When the etch step (*O)3Si(OCH3) + HF(g) → (*O)3SiF + CH3OH(g) (HF replacing OCH3) on α-cristobalite SiO2(101) with 4.9 OCH3 per nm² (1.63 nm² cell) is calculated with HSE06-D3(BJ)//r2SCAN+rVV10, the computed initial thin-slab band gap including surface states is 6.95 eV, the E$_{HOMO}$ − E$_{vac}$ of the slab before reaction is -7.59 eV, the pre-reaction lowest unoccupied energy level of the slab with respect to vacuum is -0.64 eV, the computed energy gap E$_{g}$ of the thin slab with its surface states at the transition state is 6.83 eV, the computed gap between the highest occupied and lowest unoccupied levels of the thin slab, surface states included, after the step and loss of any gaseous product is 7.07 eV and the E$_{HOMO}$ − E$_{vac}$ of the slab (after the step, any gaseous product desorbed) is -7.68 eV.

We ran r2SCAN on the N interstitial (N$_{\mathrm{i}}$) in NiSi$_{2}$ in Fm$\bar{3}$m (P_N$_{2}$ = 1 bar, solid solution only, compounds not considered) (remark: not checked against measurements) and found that its log₁₀ solubility of N (N/host atomic ratio) at 100 °C is -24.6, its log₁₀ solubility of N (N/host atomic ratio) at 400 °C is -15.2 and its log₁₀ solubility of N (N/host atomic ratio) at 800 °C is -10.8.